{"formula": "Bi monomer at an A step (square microfacet) on Ni(111)", "xc": "transition-state theory on RPBE", "remark": "the same calculation in r2SCAN+rVV10 missed its lab check on barriers; the prefactor is assumed, and may be tenfold off", "kex,down per path (T = 25 °C) [s⁻¹]": 39000, "kex,down per path (T = 100 °C) [s⁻¹]": 1.2e+06, "kex,down per path (T = 250 °C) [s⁻¹]": 6.1e+07, "kex,down per path (T = 400 °C) [s⁻¹]": 5.4e+08}
{"formula": "Si(100)-2×1 surface saturated with H–Si–Si–OH dimers, all oriented the same way within a row", "case": "O atom (in a molecule with no bond to the surface; bonded to S; accepting an H bond from O; one of 2 alike) of intact adsorbed MeSO3H, adsorbed at an areal density of 0.85/nm²", "xc": "r2SCAN ΔSCF on r2SCAN+rVV10 geometries", "remark": "its lab check passed, but had no case like this; the surface is metastable, as it has a lower form; at best metastable, as a reacted form is lower", "O 1s BE (vs. E_vac of the adsorbate-free surface, one-point calibration to experiment) [eV]": 537.19}
{"formula": "one Y adatom on H-terminated Ru(0001) with H in every fcc hollow", "xc": "r2SCAN+rVV10", "remark": "this method missed its lab check on metal adatoms; one such structure, met by chance", "Ead from the free atom, after surface incorporation or rearrangement [eV]": -5.101}
{"formula": "the aqueous cleavage of the Si-O bond of Si(OH)2-O in the ring Si(OH)2O(SiH2O) (a cluster model of strained SiO2) by H3PO4", "case": "3 further explicit waters, etchant at 1 mol/L, associative path", "xc": "B3LYP-D4/C-PCM", "remark": "this method missed its lab check", "ΔG(lower → upper point) at T = 25 °C using the barrier-determining pair from ωB97M-V [kJ/mol]": 18.3}
{"formula": "amorphous Al2O3 with 7.2 OH per nm²", "case": "C atom (bonded to 3 H and C; 5.3 Å above the adsorbate-free surface's top heavy atom; one of 3 alike) of intact adsorbed Zr(NEtMe)4, coverage 0.45 per nm²", "xc": "PBEsol ΔSCF on r2SCAN+rVV10 geometries", "remark": "its lab check passed, but had no case like this; one small patch, and a learned potential made the glass; the surface is metastable, as it has a lower form; at best metastable, as a reacted form is lower; a bond of the surface opens", "C 1s BE (vs. E_vac of the adsorbate-free surface, one-point calibration to experiment) [eV]": 290.20}
{"formula": "hexagonal BN", "case": "B–Mg complex (B_N–Mg_B), at the measured lattice, charge 0, spin 1/2, about C1 symmetry, nucleus: Mg with 3 N at 1.92 to 2.15 Å, part of the defect, 2.28 Å from the atom with the most spin", "xc": "r2SCAN on HSE06 geometries", "²⁵Mg quadrupolar coupling constant CQ [MHz]": 19.4, "site spin magnetisation (Voronoi-cell integration) [electrons]": 0.072}
{"formula": "N_Si close to the Si4O5N2–Si(001) interface", "case": "located in Si, interface 1 at a distance of 3.9 Å", "xc": "HSE06", "remark": "one site in one model; shallow levels aren't counted", "stable charge state at the Si VBM [e]": 1, "defect charge state with the Fermi level at the Si conduction band edge [e]": -1}
{"formula": "amorphous Ga-Zn oxide (Ga:Zn = 1:5)", "case": "O atom (bonded to 1 Ga and 2 Zn; 3.17 Å from the defect) at an O vacancy holding one H (charge -1; as H on metal; the missing O was bonded to 4 Zn; nearest metals Zn at 1.6 Å, Zn at 1.8 Å, Zn at 1.8 Å, Zn at 2.5 Å and Zn at 3.4 Å)", "xc": "r²SCAN", "remark": "not checked against measurements; a learned potential made the glass; metals trap two of the electrons, and in HSE06 such forms are almost never as stable as charge +1; without the cell's charged background, about 0.2 eV higher per unit of positive charge; with the core hole its sign may differ", "O 1s XPS binding energy shift (initial-state approximation) referenced to the mean of all O sites in the defect-free film [eV]": -0.08, "initial-state oxygen 1s core-electron binding energy minus that of the same atom without the defect [eV]": 0.03}
{"formula": "aqueous conversion of [VO(H2PO4)(H2O)4]⁺ (distorted octahedral, doublet, ligand bound by 1 phosphoryl O, protonated at phosphoryl O ×2) to [VO(H2PO4)(H2O)3]⁺ (square pyramidal, doublet, ligand bound by 1 phosphoryl O, protonated at phosphoryl O ×2)", "case": "balanced by liquid water; ligand, in any protonation state: phosphate", "xc": "ωB97M-V/SMD//B3LYP-D4 with no outer waters", "remark": "not checked against measurements", "standard Gibbs energy change (ΔG°, 25 °C) [kJ/mol]": 7.3}
{"formula": "surface step Al(C2H5)2Cl* → Al(C2H5)Cl* + C2H5* on aluminum/copper-terminated η2-CuAl(001), cell axes b < c < a", "xc": "harmonic transition-state theory on RPBE//rev-vdW-DF2", "remark": "no saddle was found on the path", "log10(kf/s⁻¹) at 200 °C": 12.7, "log10(kf/s⁻¹) at 300 °C": 13.0, "log10(kf/s⁻¹) at 400 °C": 13.1, "log10 of the site-normalized backward rate constant in s⁻¹ at unit coverages, 300 °C": 10.0, "log10 of the reaction probability per gas-surface collision at 300 °C": -0.1}
{"formula": "reaction Co(acac)3(g) + SiH4(g) → CoSi(s) + 9/2 C2H4(g) + 6 CO(g) + 7/2 H2(g)", "case": "acac: acetylacetonate", "xc": "ωB97M-V with measured sublimation enthalpies and rev-vdW-DF2's formation energy of the solid", "remark": "this method missed its lab check", "reaction enthalpy at 298 K [eV]": 6.30}
{"formula": "non-crystalline In–Ga–Zn oxide with [In]:[Ga]:[Zn] = 1:4:1", "case": "O atom (bonded to 3 Ga at 1.85 to 1.96 Å), pristine, quenched model 4", "xc": "LAK on r2SCAN geometries", "remark": "such values missed their lab check; a learned potential made the glass", "¹⁷O quadrupolar coupling constant C_Q [MHz]": 4.99}